Computed values

- a free-standing (001) film of 6 cation layers cut from brookite (Pbca) TiO2, indexed on a 9.2 × 5.4 × 5.1 Å cell, with 1 × (O replaced by 2 F) on each face per 50 Å² cell: r2SCAN+rVV10 (remark: not checked against measurements) diagonal component of the surface stress tensor along the 5.44 Å cell edge (tension positive) 1.77 N/m, in-plane surface stress normal to the 5.44 Å lattice vector (positive = tensile) 0.62 N/m, absolute off-diagonal component of the surface stress tensor, with one axis along the 5.44 Å cell edge 0.79 N/m